DFT results

The etch step (*N)2(*NH)SiCl + HF(g) + NH3(g) → (*N)2(*NH)SiF + HCl(g) + NH3(g) (HF replacing Cl, with NH3 as the proton's relay) on β-Si3N4(0001) with 6.0 Cl and 6.0 NH per nm² (1.50 nm² cell) was studied in r2SCAN+rVV10, where its Δμ per cell along the outward normal (final minus initial surface, any gaseous product removed) equals 0.00 e Å. Within r2SCAN+rVV10, the etch step (*Si)2(*SiH)Si(CH3) + HCl(g) → (*Si)2SiCl(CH3) + *SiH2 (HCl breaking the Si-Si dimer bond) on Si(100)-2×1 with the dangling bond of every dimer atom saturated by one H (cell area 1.18 nm²) is found to have a transition-state shift in the cell's outward dipole moment, referenced to the surface before the step of -0.47 e Å, a net charge on the reacting Cl atom at the transition state from Hirshfeld population analysis of -0.24 e, a net charge on the reacting H atom at the transition state from Hirshfeld population analysis of -0.03 e and a Δμ⊥ per cell (initial surface → adsorbed products, outward positive) of -0.10 e Å. The etch step (*O)SiF3 + MeOH(g) → *OH + SiF3(OCH3)(g) (MeOH breaking the last Si-O back bond; once the site has reacted with 2 HF) on hydroxylated (101) face of α-cristobalite (SiO2) bearing 4.9 Q³ silanols per nm² (cell area 1.63 nm²) was studied in r2SCAN+rVV10 (remark: the saddle covers only a later part of the step), where its transition-state shift in the cell's outward dipole moment, referenced to the surface before the step equals -0.27 e Å. The etch step (*GeH)(*Si)2SiH + H2O(g) → (*GeH)(*Si)SiH(OH) + *SiH (H2O breaking the Si-Si back bond) on Si0.5Ge0.5(100)-(2×1), with one H on each dimer atom (at the Si that starts bonded to H at 1.49, Si at 2.35, Si at 2.36 and Ge at 2.46 Å, whose 2.36 Å bond breaks, 1.22 nm² cell) was studied in r2SCAN+rVV10 (remark: one random arrangement of the alloy), where its transition-state shift in the cell's outward dipole moment, referenced to the surface before the step equals 0.21 e Å, its net charge on the reacting O atom at the transition state from Hirshfeld population analysis equals -0.14 e, its net charge on the reacting H atom at the transition state from Hirshfeld population analysis equals 0.08 e and its Δμ⊥ per cell (initial surface → adsorbed products, outward positive) equals 0.16 e Å.